DFT results

r2SCAN+rVV10 gives Hg3As4O12I2 (P-1, No. 2) (elements: metals) a lowest antisite pair formation energy of 6.10 eV.

HSE06 hybrid DFT predicts that Mg38GeO40 (Cmmm) (elements: metals) has a lowest antisite pair formation energy of 0.18 eV.

r2SCAN meta-GGA gives Ba23HgSb8B8O24 (P3m1, No. 156) an average volume per atom of 24.7 A^3/atom.

RPBE predicts that the (111) facet of Cr23C6-type Fe23B6 has a ΔE_ads of undissociated N2 at the RPBE level of -0.38 eV.

r2SCAN+rVV10, against HSE06's band edges gives Mg on Sc's site in ScSCl (Pmmn) a donor level below the CBM of 2.46 eV, a depth of the impurity acceptor level above the top of the valence band of 0.61 eV and a depth of the defect's deepest level from the nearer band edge of 0.61 eV.

r2SCAN meta-GGA predicts that SrZnSe2 (Pnma) has a ρ_calc of 4.97 g/cc, an energy above the convex hull of competing phases of 85 meV/atom and an energy of cohesion of 3.61 eV/atom.

r2SCAN meta-GGA predicts that ZnAu5 (C2/m, No. 12) has a ΔH_f of -0.08 eV/atom.

r2SCAN+rVV10 gives PdBaS2 (I4_1/amd, No. 141) a ΔH_f of -1.37 eV/atom.

r2SCAN meta-GGA predicts that Na5IO6 (C2/m, No. 12) has a ρ_calc of 3.83 g/cc, an energy above the convex hull of competing phases of -195 meV/atom and an energy of cohesion of 3.44 eV/atom.

HSE06 hybrid DFT gives Sn6TiO8 (F-43m, No. 216) a calculated energy gap of 2.44 eV.

r2SCAN+U gives VCr3AlLiO8 (R3m, No. 160) a rigidity modulus of 85 GPa and a Young's modulus E of 219 GPa.

DFT (PBEsol) gives A15 V3Sb a ρ_calc of 7.89 g/cc, an energy above the convex hull of competing phases of -151 meV/atom and a Fermi-level density of states of 0.47 per eV per atom.

HSE06 hybrid DFT predicts that Cs2GeCl4 (P2_12_12, No. 18) has a calculated energy gap of 4.33 eV.

r2SCAN meta-GGA predicts that Pt2Ir3Re (P2/m, No. 10) has a net magnetic moment μ of 0.00 μB/atom.

HSE06 hybrid DFT gives ordered Cd0.125Zn0.875P2 (C2, No. 5) a calculated energy gap of 1.96 eV.

r2SCAN meta-GGA predicts that Co3Mn2As (P6_3/mmc, No. 194) has a ΔH_f of -0.17 eV/atom.